First-principles data

BiCuS2(013) surface in Pnma / r²SCAN+rVV10 / surface energy 0.48 J/m²
Sc5Sn3(10-10) surface in P63/mcm / r2SCAN / surface energy 1.35 J/m²